DFT results

tetragonal Ti₄CuAl (space group P4/mmm, tetragonal), biaxial ε∥ = -1.5%, (110) plane / r²SCAN / DOS near EF (about ±0.2 eV): 0.795 states/eV per atom / energy difference ΔE with respect to the unstrained lattice: 4.353 meV atom⁻¹ / average in-plane stress (σxx + σyy)/2 (tensile > 0): -2.719 GPa
cubic Nb₃Au (space group Pm3̄n, cubic), +1.5% uniaxial strain parallel to [001] / rSCAN / DOS near EF (about ±0.2 eV): 1.436 states/eV per atom
orthorhombic TaTiCo₆ (space group Pmm2, orthorhombic), biaxial ε∥ = +1%, (001) plane / r²SCAN (remark: doubtful) / DOS near EF (about ±0.2 eV): 0.777 states/eV per atom / spin polarization P close to the Fermi level: -48.44 % / largest single-site spin moment (m_max): 1.624 μ_B / energy difference ΔE with respect to the unstrained lattice: 2.563 meV atom⁻¹ / average in-plane stress (σxx + σyy)/2 (tensile > 0): 3.411 GPa
cubic Co₄CuIn (space group F4̄3m, cubic) / DFT-LDA / DOS near EF (about ±0.2 eV): 1.669 states/eV per atom / spin polarization P close to the Fermi level: -56.69 % / largest single-site spin moment (m_max): 1.053 μ_B
Li3LuBi2 (space group P-3m1) / GGA-PBEsol / DOS near EF (about ±0.2 eV): 0.098 states/eV per atom
3R-niobium disulfide (space group R3m, rhombohedral), pressurized to 2 GPa / vdW-DF-cx / DOS near EF (about ±0.2 eV): 0.903 states/eV per atom / mean carrier speed at the Fermi energy: 2.462 10⁵ m/s
AuLi2 (space group Immm) / LDA (VWN) / DOS near EF (about ±0.2 eV): 0.280 states/eV per atom / mean carrier speed at the Fermi energy: 7.877 10⁵ m/s
monoclinic Hf₃SSe₃Te₂ (space group Cm, monoclinic), -2.25% uniaxial strain parallel to [010] / MS1 / DOS near EF (about ±0.2 eV): 0.116 states/eV per atom
YCo2In (space group Pmma) / AM05 / DOS near EF (about ±0.2 eV): 1.415 states/eV per atom / spin polarization P close to the Fermi level: -58.97 % / largest single-site spin moment (m_max): 1.446 μ_B
tetragonal PbSiP₂ (space group I4̄2d, tetragonal) / AM05 / DOS near EF (about ±0.2 eV): 0.024 states/eV per atom
hexagonal Ni₂SnSb (space group P6̄m2, hexagonal), biaxial ε∥ = +1.5%, (112̄0) plane / GGA-PBEsol / DOS near EF (about ±0.2 eV): 0.506 states/eV per atom / mean carrier speed at the Fermi energy: 6.363 10⁵ m/s / energy difference ΔE with respect to the unstrained lattice: 4.224 meV atom⁻¹ / average in-plane stress (σxx + σyy)/2 (tensile > 0): 2.590 GPa
Sb2Ga2SSe5 (space group P-3m1), +1% uniaxial strain along [11-20] / r2SCAN+D3(BJ) / DOS near EF (about ±0.2 eV): 0.140 states/eV per atom / energy difference ΔE with respect to the unstrained lattice: 0.575 meV atom⁻¹ / uniaxial stress (tension positive): 0.791 GPa